Computed values

Calculations on the etch step (*N)2(*NH)SiF + HF(g) + NH3(g) → (*N)(*NH)SiF2 + *NH + NH3(g) (HF breaking the Si-N back bond (to *N), with NH3 as the proton's relay) on amorphous Si3N4 substrate covered with NH2 at 4.3 per nm² and NH at 4.3 per nm² (at the Si atom initially bonded to one F (1.61 Å) and three N (1.70, 1.78, 1.82 Å), 1.78 Å bond cleaved, 1.16 nm² surface cell) with r2SCAN+rVV10 (remark: not checked against measurements; one patch of a glass that a learned potential made; one site of one small amorphous model; the surface is metastable, as it has a lower form) yield a co-adsorption energy of both molecules before reaction (negative if bound) of -1.54 eV and a reaction energy (from the separated reactants to the separated products, at the best site found) of -2.25 eV.
With rev-vdW-DF2//r2SCAN+rVV10, we obtain for the reaction O-H* + O-Mg(C5H5)* → (O)2Mg* + CpH (later ligand exchange; following O-H* + MgCp2 → O-Mg(C5H5)* + CpH; the grafted Mg is bonded to one O and one OH of the surface) on α-cristobalite SiO2(101) with a single-silanol surface concentration of 4.9 × 10¹⁴ cm⁻² (simulation box cross-sectional area: 1.63 nm2) (remark: not checked against measurements; may be largely strain) a reaction energy (to the separated products) of 0.67 eV, a reaction energy (to the adsorbed products, before desorption) of -0.17 eV and a desorption energy of the gaseous product of 0.85 eV.
Calculations on Zr on Al's site next to interstitial H in wurtzite AlN [P63mc] (charge -1, Cs symmetry, local vibrational mode: the 2nd highest of 3) with RPBE at r2SCAN's lattice yield a harmonic wavenumber of 1495 cm-1.
Calculations on a C atom (in C9H17N2Zr; bonded to 3 H and N; 1.7 Å above the adsorbate-free surface's top heavy atom; one of 3 alike) of the adsorbed product of the step ZrCp(NMe2)3 → Zr(C5H5)(NMe2)2* + NMe2* on bare monoclinic-phase HfO2 (-111) substrate (adsorption density 0.76 nm⁻²) with HSE06 ΔSCF on r2SCAN+rVV10 geometries (remark: its lab check passed, but had no case like this; the product may have lower forms) yield a core-level C 1s binding energy (from the vacuum level of the adsorbate-free surface, calibrated to one measured line) of 290.73 eV.
With r2SCAN+rVV10, we obtain for a short-circuited Pt(001)/PbTiO3(001)/Pt(001) capacitor with a tetragonal P4mm film (17 cation planes, terminated by TiO2, fcc Pt lattice-matched to the film, abrupt interfaces, single-domain polarization, all outermost cations at the top interface substituted by Al, upward polarization (toward the top)) (remark: not checked against measurements; carriers spilled into the film in r2SCAN+rVV10, so barriers and fields reflect a pinned band edge, not the interface) an out-of-plane electric field in the film (negative if it opposes the polarization) of -2.8 MV/cm.
Calculations on Hf0.5Zr0.5O2 in the tetragonal P42/nmc phase with 6.25% tin substitution on the cation sublattice (epitaxially strained to the (111) plane of the polar phase at +2% biaxial strain, in its own lowest-energy orientation, single Hf15Zr15Sn2O64 SQS) with DFT-LDA (remark: not checked against measurements; the tetragonal cell is distorted, and is tetragonal only on average) yield a mean optical permittivity of 5.27.
With r2SCAN+rVV10, we obtain for Ti/2H-WS2 (adatom on a free-standing monolayer, εxx = εyy = +2%) (remark: such values missed their lab check) a transition level above valence band (+2/+1) of -0.19 eV, a transition level below conduction band (+2/+1) of 1.66 eV, a transition level relative to the vacuum level (+2/+1) of -6.01 eV, a transition level above valence band (+1/0) of 0.42 eV, a transition level below conduction band (+1/0) of 1.05 eV and a transition level relative to the vacuum level (+1/0) of -5.40 eV.
Calculations on Sr4Zr3O10 in the Ruddlesden-Popper structure ((001)-oriented single-domain P21/c film, misfit strain um = 0%, parent RP axes ordered a ≤ b, 0 K, fixed-strain boundary conditions) with DFT-LDA (remark: not checked against measurements; the Ruddlesden-Popper cell can't hold tilts that may lower it) yield a lowest principal static permittivity of 21.0, a middle principal static permittivity of 28.3 and a highest principal static permittivity of 32.8.
With rev-vdW-DF2, we obtain for the band of the antisymmetric Cu-N stretch of N bonded to two C and two Cu (mixed with the skeletal bend at N bonded to two C and two Cu; one mode per cell) at the reacting site after the step SiMe3(NMe2) → SiMe3* + NMe2* on pristine Cu(100) (computational cell 1.0 nm² in area) (remark: the product may have lower forms) a mean length of the stretching bonds of 2.008 Å.
Calculations on the gas-phase protolysis Ru(CH2CHCH2)2(cod) + HCOOH → Ru(CH2CHCH2)(HCOO)(cod) + CH3CHCH2 (cod: 1,5-cyclooctadiene) with transition-state theory with Eckart tunneling on ωB97M-V//ωB97X-D3(BJ) (remark: this method missed its lab check on rates; part of the path wasn't followed, so the barrier may be higher; a far lower saddle may exist) yield a log10 of the reaction probability per collision (100 °C, high-pressure limit) of -10.7, a log10 of the reaction probability per collision (200 °C, high-pressure limit) of -9.7, a log10 of the reaction probability per collision (300 °C, high-pressure limit) of -8.9 and a log10 of the reaction probability per collision (400 °C, high-pressure limit) of -8.4.
Calculations on the reaction Cr(CO)5(N2)⁺(g) → Cr(CO)5⁺(g) + N2(g) with ωB97M-V//ωB97X-D3(BJ) (remark: not checked against measurements; far from the other functionals; a ground state's spin is unsure) yield a dissociation energy at 0 K of 0.81 eV.
Calculations on the etch step (*NH)2(*O)SiF + HF(g) + HF(g) → (*NH)(*O)SiF2 + *NH2 + HF(g) (HF breaking the Si-N back bond, with a second HF as the proton's relay) on a-Si2N2O slab carrying 1.7 NH2, 3.4 OH and 3.4 NH per nm² of surface (Si site with initial bond lengths Si–F 1.59 Å, Si–O 1.64 Å, Si–N 1.69 and 1.71 Å, 1.71 Å bond cleaved, 1.18 nm² cell) with r2SCAN+rVV10 (remark: this method missed its lab check on barriers; a higher saddle may lie on the way; a proton is already shared or passed in the adsorbed state; its edge-sharing tetrahedra may be unusually reactive; one patch of a glass that a learned potential made; one site of one small amorphous model; the saddle covers only a later part of the step; the saddle covers only part of the step; the surface is metastable, as it has a lower form) yield an activation barrier (from the adsorbed state) of 0.81 eV.
Calculations on polar Pca2₁ Hf0.5Zr0.5O2 with cation-site fractions of 6.25% La and 6.25% Ta ((001) thin film, -2% epitaxial strain, one Hf14Zr14La2Ta2O64 SQS supercell, lowest unconstrained path found for ferroelectric switching of 32 f.u.) with r2SCAN+rVV10 (remark: not checked against measurements) yield a switching barrier of 29.5 meV per formula unit.
Calculations on a Ga atom (bonded to 4 O; 2.60 Å from the defect) at interstitial H (charge -1; as a hydroxyl; nearest metals Ga at 2.3 Å, Zn at 2.6 Å, Ga at 2.6 Å, In at 2.8 Å and Zn at 2.9 Å) in amorphous indium gallium zinc oxide with an atomic ratio of In:Ga:Zn = 1:4:1 with r²SCAN (remark: such values missed their lab check; a learned potential made the glass; metals trap two of the electrons, and in HSE06 such forms are almost never as stable as charge +1; includes a lasting rearrangement of the glass) yield a quadrupole coupling C_Q of ⁷¹Ga of -20.1 MHz and a field-gradient asymmetry η of 0.43.
With r²SCAN, we obtain for substitutional Mg adjacent to substitutional N in cubic diamond (C) (charge-state-specific ground-state geometry) a transition level above valence band (+1/0) of 0.90 eV, a pressure coefficient of the transition level's height above the valence band (+1/0) of 0 meV/GPa and a pressure coefficient of the transition level's depth below the conduction band (+1/0) of 5 meV/GPa.
With r2SCAN molecular dynamics, we obtain for one impact of a neutral 25 eV Xe atom on single layer of WSe2 (θ = 0°, impact point 0.1 Å from the topmost W, trajectory 1.84 Å and 1.87 Å from two uppermost Se atoms, T = 0 K, depth measured downward from the host's top atom, negative above it) (remark: one trajectory, not a mean) a gain in potential energy (at 77.9 fs) of 17.42 eV, a gain in potential energy (at 119.1 fs) of 17.61 eV, a gain in potential energy (at 161.1 fs) of 18.89 eV, a gain in potential energy (at 196.7 fs) of 10.74 eV, a gain in potential energy (at 250.8 fs) of 9.48 eV and a gain in potential energy (at 276.9 fs) of 9.30 eV.